Computed values

crystal, space group, functional, result
C9H10O3, P21, r2SCAN+rVV10, ⟨q_Bader⟩(C) 0.28 e; ⟨q_Bader⟩(H) 0.12 e; ⟨q_Bader⟩(O) -1.22 e
SrRhZn₃, "C2/m, monoclinic", DFT-r2SCAN, ⟨q_Bader⟩(Sr) 1.38 e; ⟨q_Bader⟩(Rh) -1.08 e; ⟨q_Bader⟩(Zn) -0.10 e